Computed values

At the hybrid DFT (HSE06) level, Mn on Si's site in 4H-SiC [P63mc] (4H polytype, charge 0, spin 3/2, on the hexagonal site of Si, about C3v symmetry, nucleus: Si with 4 C at 1.88 to 1.89 Å, 3.09 Å from the atom with the most spin, mean of 6 alike) (remark: may be spin-contaminated) shows a net spin within the atom's Voronoi cell of 0.009 electrons, a Ns↑ − Ns↓ in the atom's PAW sphere of 0.004 electrons, a p-orbital spin population in the atom's PAW sphere of 0.006 electrons and an atomic d spin population ρd (PAW sphere) of -0.003 electrons.

At the hybrid DFT (HSE06) level, the O_N–B_Si pair in beta-Si3N4 (charge -1, spin 1/2, on the N site with 3 Si at a mean 1.74 Å, about C1 symmetry, nucleus: Si with 4 N at 1.70 to 1.76 Å, 3.1 Å from the atom with the most spin) (remark: this charge is never the stable one) shows a net spin within the atom's Voronoi cell of 0.031 electrons, a Ns↑ − Ns↓ in the atom's PAW sphere of 0.014 electrons, a p-orbital spin population in the atom's PAW sphere of 0.015 electrons and an atomic d spin population ρd (PAW sphere) of 0.002 electrons.

At the DD-PBE0 on HSE06 geometries level, Cu on Si's site in zinc-blende SiGe [F-43m] (an ordered alloy, charge -2, spin 1/2, about Cs symmetry, nucleus: Si with 4 Ge at 2.40 to 2.41 Å, 6.12 Å from the atom with the most spin, mean of 2 alike) shows a net spin within the atom's Voronoi cell of 0.013 electrons.

At the DD-PBE0 on HSE06 geometries level, the N_i–Ge_Si pair in Si (charge 0, spin 1/2, about Cs symmetry, nucleus: Ge with 4 Si at 2.41 to 2.49 Å, part of the defect, 3.98 Å from the atom with the most spin) shows a net spin within the atom's Voronoi cell of 0.002 electrons.

At the r²SCAN on HSE06 geometries level, the V_O–Ti_Hf pair in monoclinic HfO2 (charge -2, spin 1, on the O site with 4 Hf at a mean 2.20 Å, about C1 symmetry, nucleus: Hf with 6 O at 2.05 to 2.26 Å, 3.25 Å from the atom with the most spin) shows a net spin within the atom's Voronoi cell of 0.049 electrons.

At the PBEsol on HSE06 geometries level, a V_Si center in orthorhombic Si2N2O [Cmc21] (charge -3, spin 1/2, about C1 symmetry, nucleus: Si with 2 O at 1.67 Å and 2 N at 1.67 to 1.74 Å, part of the defect, 1.67 Å from the atom with the most spin) shows a net spin within the atom's Voronoi cell of 0.011 electrons.

At the r²SCAN on HSE06 geometries level, the V_In–Sn_In pair in c-In2O3 (charge -1, spin 1/2, on the In site with 6 O at a mean 2.18 Å and the In site with 6 O at a mean 2.19 Å, about C1 symmetry, nucleus: In with 6 O at 2.12 to 2.23 Å, 4.7 Å from the atom with the most spin) (remark: this charge is never the stable one) shows a net spin within the atom's Voronoi cell of 0.000 electrons.

At the r²SCAN on HSE06 geometries level, the Li_Zn–F_O pair in monoclinic indium gallium zinc oxide (InGaZnO4) [P2/m] (Ga and Zn ordered in rows, charge +1, spin 1/2, on the O site with 3 In and 1 Zn at a mean 2.12 Å, about Cs symmetry, nucleus: F with 1 Li at 2.08 Å and 3 In at 2.28 to 2.32 Å, part of the defect, 2.83 Å from the atom with the most spin) shows a net spin within the atom's Voronoi cell of 0.003 electrons.

According to r²SCAN on HSE06 geometries, a Fe_Si center in low quartz (SiO2) (charge 0, spin 2, about C2 symmetry, nucleus: Si with 4 O at 1.61 to 1.62 Å, 3.13 Å from the atom with the most spin, mean of 2 alike) has a net spin within the atom's Voronoi cell of 0.013 electrons.

According to PBEsol on HSE06 geometries, the V_O–Cl_O pair in m-ZrO2 (charge -2, spin 1/2, on the O site with 4 Zr at a mean 2.21 Å and the O site with 3 Zr at a mean 2.09 Å, about C1 symmetry, nucleus: Zr with 6 O at 2.06 to 2.26 Å, 3.47 Å from the atom with the most spin) has a net spin within the atom's Voronoi cell of 0.082 electrons.

At the hybrid DFT (HSE06) level, a V_P center in gallium phosphide (GaP) (charge 0, spin 1/2, about Cs symmetry, nucleus: Ga with 3 P at 2.39 to 2.49 Å, 3.59 Å from the atom with the most spin) (remark: this charge is never the stable one) shows a net spin within the atom's Voronoi cell of 0.067 electrons, a Ns↑ − Ns↓ in the atom's PAW sphere of 0.018 electrons, a p-orbital spin population in the atom's PAW sphere of 0.023 electrons and an atomic d spin population ρd (PAW sphere) of 0.009 electrons.